First-principles data

Formula & Case & Functional & Remark & Result \\
\hline
conversion of the ring species cyclo[CH(O)CHCHCHCHCH]* to cyclo[CCHCH(O)CHCHCH]* with release of H* onto Ir(211) & - & harmonic transition-state theory on rev-vdW-DF2 & this method missed its lab check on barriers & decadic logarithm of the forward rate coefficient in s⁻¹ at 200 °C 6.2; decadic logarithm of the forward rate coefficient in s⁻¹ at 300 °C 7.3; decadic logarithm of the forward rate coefficient in s⁻¹ at 400 °C 8.2; 300 °C reverse rate constant per site at unit coverages, log10(k/s⁻¹) 8.2 \\
the reaction Al(CH3)2Cl2* + TaCl4* → Ta(CH3)Cl4* + Al(CH3)Cl2* on Al-terminated Al3Ta(110) & - & harmonic transition-state theory on optB88-vdW//rev-vdW-DF2 & the same calculation in rev-vdW-DF2 missed its lab check on barriers; the program warned about an electronic state; the saddle is only one stage's, and another may be higher; DFT didn't follow the whole path; further bonds break past the saddle & log10 of the forward rate coefficient in s⁻¹ per surface site at 200 °C, for unit coverages of the reactants -12.4; log10 of the forward rate coefficient in s⁻¹ per surface site at 300 °C, for unit coverages of the reactants -8.3; log10 of the forward rate coefficient in s⁻¹ per surface site at 400 °C, for unit coverages of the reactants -5.4 \\
Rh(PF$_3$)$_4$(ads) → Rh(PF$_3$)$_3$(ads) + PF$_3$(ads) on mixed-terminated (Al/Rh) RhAl(110) & - & harmonic transition-state theory on r²SCAN+rVV10//rev-vdW-DF2 & the same calculation in rev-vdW-DF2 missed its lab check on barriers; the saddle has no imaginary mode on a rigid slab & decadic logarithm of the forward rate coefficient in s⁻¹ at 200 °C 11.8; decadic logarithm of the forward rate coefficient in s⁻¹ at 300 °C 11.8; decadic logarithm of the forward rate coefficient in s⁻¹ at 400 °C 11.8; 300 °C reverse rate constant per site at unit coverages, log10(k/s⁻¹) -6.4 \\
the reaction chain-C6* → CCCCC* + C* on Mo(321) & chain-C6: a chain of bare carbon atoms & harmonic transition-state theory on rev-vdW-DF2 & this method missed its lab check on barriers & decadic logarithm of the forward rate coefficient in s⁻¹ at 200 °C 1.1; decadic logarithm of the forward rate coefficient in s⁻¹ at 300 °C 3.1; decadic logarithm of the forward rate coefficient in s⁻¹ at 400 °C 4.6; 300 °C reverse rate constant per site at unit coverages, log10(k/s⁻¹) 0.3 \\
surface reaction Ir(CH$_2$CHCH$_2$)* → Ir(CH$_2$CCH$_2$)* + H* on the Si-terminated IrSi(011) surface (axes b < a < c) & - & harmonic transition-state theory on RPBE//rev-vdW-DF2 & the barrier may be too low, as DFT didn't follow the whole path & decadic logarithm of the forward rate coefficient in s⁻¹ at 200 °C -1.6; decadic logarithm of the forward rate coefficient in s⁻¹ at 300 °C 0.8; decadic logarithm of the forward rate coefficient in s⁻¹ at 400 °C 2.6; 300 °C reverse rate constant per site at unit coverages, log10(k/s⁻¹) 9.6 \\
conversion of the ring species cyclo[C(O)CH$_2$CHCHCHCHCH$_2$CH]* to cyclo[C(O)CH$_2$CHCHCHCHCHCH]* with release of H* onto Cu(111) & - & harmonic transition-state theory on RPBE//rev-vdW-DF2 & - & decadic logarithm of the forward rate coefficient in s⁻¹ at 200 °C 4.2; decadic logarithm of the forward rate coefficient in s⁻¹ at 300 °C 5.8; decadic logarithm of the forward rate coefficient in s⁻¹ at 400 °C 7.0; 300 °C reverse rate constant per site at unit coverages, log10(k/s⁻¹) 6.0 \\
reaction C6H6* → CHCHCHCHCHCH* on Rh(111) & - & harmonic transition-state theory on rev-vdW-DF2 & this method missed its lab check on barriers & decadic logarithm of the forward rate coefficient in s⁻¹ at 200 °C -1.5; decadic logarithm of the forward rate coefficient in s⁻¹ at 300 °C 1.1; decadic logarithm of the forward rate coefficient in s⁻¹ at 400 °C 3.0; common logarithm of the rate constant of the back reaction in s⁻¹ at 300 °C 7.8; log10 of the probability of reaction per surface impingement from the gas at 300 °C 0.0 \\
reaction Ru(CH2CHCH2)2(cod)* + O* → Ru(CH2CHCH2)2* + cyclo[CH(O)CH2CH2CHCHCH2CH2CH]* on Ru(0001) & cod: 1,5-cyclooctadiene & harmonic transition-state theory on rev-vdW-DF2 & this method missed its lab check on barriers; only an estimate, as no saddle converged & log10 of the forward rate coefficient in s⁻¹ per surface site at 200 °C, for unit coverages of the reactants -6.0; log10 of the forward rate coefficient in s⁻¹ per surface site at 300 °C, for unit coverages of the reactants -2.3; log10 of the forward rate coefficient in s⁻¹ per surface site at 400 °C, for unit coverages of the reactants 0.4; 300 °C reverse rate constant per site at unit coverages, log10(k/s⁻¹) -17.3 \\
elementary step SiBr$_3$Cl* + * → SiBr$_2$Cl* + Br* on C54-TiSi$_2$(111) with Si termination & - & harmonic transition-state theory on r²SCAN+rVV10//rev-vdW-DF2 & the same calculation in rev-vdW-DF2 missed its lab check on barriers & decadic logarithm of the forward rate coefficient in s⁻¹ at 200 °C 7.5; decadic logarithm of the forward rate coefficient in s⁻¹ at 300 °C 8.4; decadic logarithm of the forward rate coefficient in s⁻¹ at 400 °C 9.1; 300 °C reverse rate constant per site at unit coverages, log10(k/s⁻¹) 0.1; log10 of the probability of reaction per surface impingement from the gas at 300 °C -4.8 \\
CH$_2$NC(CH$_3$)NCH(a) → CHNC(CH$_3$)NCH(a) + H(a) on CoAl(110)-Al/Co & - & harmonic transition-state theory on optB88-vdW//rev-vdW-DF2 & the same calculation in rev-vdW-DF2 missed its lab check on barriers & decadic logarithm of the forward rate coefficient in s⁻¹ at 200 °C 10.1; decadic logarithm of the forward rate coefficient in s⁻¹ at 300 °C 10.6; decadic logarithm of the forward rate coefficient in s⁻¹ at 400 °C 11.0; 300 °C reverse rate constant per site at unit coverages, log10(k/s⁻¹) 7.2 \\
the reaction SiI2OH* → SiIOH* + I* on Si-terminated Mo3Si(110) & - & harmonic transition-state theory on r²SCAN+rVV10//rev-vdW-DF2 & the same calculation in rev-vdW-DF2 missed its lab check on barriers & decadic logarithm of the forward rate coefficient in s⁻¹ at 200 °C 10.7; decadic logarithm of the forward rate coefficient in s⁻¹ at 300 °C 11.0; decadic logarithm of the forward rate coefficient in s⁻¹ at 400 °C 11.2; 300 °C reverse rate constant per site at unit coverages, log10(k/s⁻¹) 11.5 \\
the reaction MoO(NH2)Cl4* → MoO(NH2)Cl3* + Cl* on Mo/N-terminated β-Mo2N(001) & - & harmonic transition-state theory on rev-vdW-DF2 & this method missed its lab check on barriers & decadic logarithm of the forward rate coefficient in s⁻¹ at 200 °C 11.8; decadic logarithm of the forward rate coefficient in s⁻¹ at 300 °C 12.0; decadic logarithm of the forward rate coefficient in s⁻¹ at 400 °C 12.1; 300 °C reverse rate constant per site at unit coverages, log10(k/s⁻¹) -11.1 \\
CH$_2$C(CH$_2$)NCH* dissociation to CH$_2$C(CH$_2$)N* + CH* on CoSi$_2$(111)-Si & - & harmonic transition-state theory on optB88-vdW//rev-vdW-DF2 & the same calculation in rev-vdW-DF2 missed its lab check on barriers & decadic logarithm of the forward rate coefficient in s⁻¹ at 200 °C 4.1; decadic logarithm of the forward rate coefficient in s⁻¹ at 300 °C 5.6; decadic logarithm of the forward rate coefficient in s⁻¹ at 400 °C 6.7; 300 °C reverse rate constant per site at unit coverages, log10(k/s⁻¹) 7.3 \\
loss of one I atom from adsorbed AlH(CH$_3$)$_2$I to the surface, forming AlH(CH$_3$)$_2$* and I*, on Al-terminated Al$_3$Ti(110) & - & harmonic transition-state theory on RPBE//rev-vdW-DF2 & a bond is so stretched that an adsorbate may be little more than its pieces; the path may not begin at the reactant's pose & decadic logarithm of the forward rate coefficient in s⁻¹ at 200 °C 10.6; decadic logarithm of the forward rate coefficient in s⁻¹ at 300 °C 10.8; decadic logarithm of the forward rate coefficient in s⁻¹ at 400 °C 10.9 \\
surface reaction NiHCl(ads) + H(ads) → NiCl(ads) + H$_2$(ads) on Al/Ni-terminated NiAl(110) & - & harmonic transition-state theory on optB88-vdW//rev-vdW-DF2 & the same calculation in rev-vdW-DF2 missed its lab check on barriers & log10 of the forward rate coefficient in s⁻¹ per surface site at 200 °C, for unit coverages of the reactants 1.7; log10 of the forward rate coefficient in s⁻¹ per surface site at 300 °C, for unit coverages of the reactants 3.7; log10 of the forward rate coefficient in s⁻¹ per surface site at 400 °C, for unit coverages of the reactants 5.1; 300 °C reverse rate constant per site at unit coverages, log10(k/s⁻¹) 5.4 \\
COOH_ads → CO_ads + OH_ads on ScSi(010) (Sc/Si-term., c < a < b) & - & harmonic transition-state theory on r²SCAN+rVV10//rev-vdW-DF2 & the same calculation in rev-vdW-DF2 missed its lab check on barriers; the program warned about an electronic state; the saddle is mainly another motion than the bond's breaking & decadic logarithm of the forward rate coefficient in s⁻¹ at 200 °C 9.5; decadic logarithm of the forward rate coefficient in s⁻¹ at 300 °C 10.1; decadic logarithm of the forward rate coefficient in s⁻¹ at 400 °C 10.6; 300 °C reverse rate constant per site at unit coverages, log10(k/s⁻¹) -2.1 \\